According to r2SCAN+U, Cu4NiRh2SnO8 (P2/m) has a theoretical density of 6.66 g/cc and an energy relative to competing phases of 9 meV atom⁻¹.